Q: What does GW (G0W0@PBE) give for open-framework Si (Si24) [Cmcm]?
A: The calculated bandgap is 1.00 eV.
When it is measured, the band gap is 1.3 eV (Si24, orthorhombic, direct, approximate value).

Q: What does rev-vdW-DF2 give for TaLi7O6 [R3, No. 146]?
A: The calculated bandgap is 4.68 eV.

Q: What does LDA (VWN) give for a two-dimensional (2D) nanosheet of MoS2?
A: The calculated bandgap is 1.81 eV.

Task: estimate the PBEsol result for ferroelectric NbLiO3 [R3c, No. 161] (starting from the R3c structure).
Answer: calculated bandgap 3.47 eV
When NbLiO3 (R3c) is measured, the band gap is 4.0 eV (approximate value).

Task: estimate the revPBE result for CdHgTe2 [P3m1] (remark: doubtful: the gap is so narrow that the bands may be crossed or inverted).
Answer: calculated bandgap 0.02 eV

Task: estimate the vdW-DF result for Pt2GeSi [Pmn21, No. 31] (+1% (010) biaxial strain, out-of-plane dimension fixed).
Answer: calculated bandgap 0.00 eV

Q: What does LDA give for Al4SbAs2P [P-42m] (on the lattice of Ga4SbAs2P)?
A: The calculated bandgap is 0.62 eV.

Task: estimate the r²SCAN+rVV10 result for Sn4GePb7 [Cm, No. 8].
Answer: calculated bandgap 0.00 eV

Task: estimate the PBE result for Al3YO6 [R3, No. 146].
Answer: calculated bandgap 4.95 eV

Q: What does HSE06@PBE give for Sn3ZnO4 [P4mm, No. 99]?
A: The calculated bandgap is 1.58 eV.

Task: estimate the WC result for Al2GaP3 [P3m1, No. 156] (lattice parameters set to GaAl2As3 values).
Answer: calculated bandgap 1.17 eV

Task: estimate the LDA result for SnZnCd3Pt3 [Pmm2, No. 25].
Answer: calculated bandgap 0.00 eV

Q: What does HSE06 give for ZrHf3O8 [P2/m, No. 10] (at 3 gigapascals)?
A: The calculated bandgap is 5.40 eV.

Task: estimate the r²SCAN+D4 result for a sheet of Sb2Se2Te (+2.25% uniaxial strain in its plane, at right angles to a shortest lattice vector).
Answer: calculated bandgap 0.85 eV

Q: What does HSE06 give for a sheet of PtS2?
A: The calculated bandgap is 2.61 eV.

Q: What does HSE06@PBE give for rutile SnO2 [P42/mnm]?
A: The calculated bandgap is 2.85 eV.
Experiment gives it a band gap of 3.59 eV (rutile, direct forbidden).